First-principles data

## gas-phase WF(OH) fragmentation yielding WF and OH
r²SCAN-D4//ωB97X-D3(BJ) results
remark: not checked against measurements; a ground state's spin is unsure
0 K bond dissociation energy: 4.95 eV

## removal of one chlorine atom from an isolated MoCl4I molecule to leave MoCl3I
CCSD(T)//ωB97X-D3(BJ) results
remark: not checked against measurements; some of this molecule's thresholds have a large triples correction
0 K bond dissociation energy: 1.90 eV

## gas-phase dissociation SnCl4(OMe2) → SnCl4 + Me2O
B2GP-PLYP-D3(BJ)//ωB97X-D3(BJ) results
remark: not checked against measurements
0 K bond dissociation energy: 0.41 eV

## gas-phase SiH2(SH) fragmentation yielding SiH2 and SH
PBE0-D3(BJ)//ωB97X-D3(BJ) results
remark: not checked against measurements
0 K bond dissociation energy: 3.06 eV

## gas-phase dissociation MoCpH(CO)3 → MoH(CO)3 + Cp
r²SCAN-D4//ωB97X-D3(BJ) results
remark: not checked against measurements
0 K bond dissociation energy: 4.76 eV

## removal of one fluorine atom from an isolated AlFBr molecule to leave AlBr
PBE0-D3(BJ)//ωB97X-D3(BJ) results
remark: not checked against measurements
0 K bond dissociation energy: 4.62 eV

## gas-phase dissociation GaMe3(OMe2) → GaMe2(OMe2) + CH3
B2GP-PLYP-D3(BJ)//ωB97X-D3(BJ) results
remark: not checked against measurements
0 K bond dissociation energy: 3.30 eV

## gas-phase reaction (MgF2)2 → 2 MgF2
PBE0-D3(BJ)//ωB97X-D3(BJ) results
remark: not checked against measurements
0 K bond dissociation energy: 2.53 eV

## gas-phase dissociation CoCp(PH3) → CoCp + PH3
B2GP-PLYP-D3(BJ)//ωB97X-D3(BJ) results
remark: not checked against measurements
0 K bond dissociation energy: 1.71 eV

## gas-phase dissociation SeEt2 → SeEt + C2H5
B2GP-PLYP-D3(BJ)//ωB97X-D3(BJ) results
remark: not checked against measurements
0 K bond dissociation energy: 2.52 eV

## gas-phase dissociation SiMe3(dmp) → SiMe2(dmp) + CH3, dmp: 3-dimethylaminopropyl
PBE0-D3(BJ)//ωB97X-D3(BJ) results
remark: not checked against measurements
0 K bond dissociation energy: 3.74 eV

## the gas-phase dissociation AlHMeCl → AlHMe + Cl
ωB97M-V//ωB97X-D3(BJ) results
remark: not checked against measurements
0 K bond dissociation energy: 5.30 eV